First-principles data

When TaTi2O6(11-20) surface (P-31m) (d_slab = 7.4 Å) is calculated with HSE12s (remark: doubtful: the run may have ended in a false, metastable or unconverged electronic or spin state), the theoretical band gap is 0.00 eV.